{"formula": "largely disordered Mg3Pt on amorphous HfO2 with 2 O/nm² between them", "xc": "r2SCAN with HSE06 band edges", "remark": "a learned potential made the glass; doubtful", "φBp [eV]": 4.524}
{"formula": "Fm-3m GeTe(100) on P4/nmm PrOBr(001)", "xc": "r2SCAN+rVV10 with HSE06 band edges", "remark": "4f levels left out", "VBM of GeTe relative to PrOBr [eV]": 3.50, "CBM of GeTe relative to PrOBr [eV]": -1.60}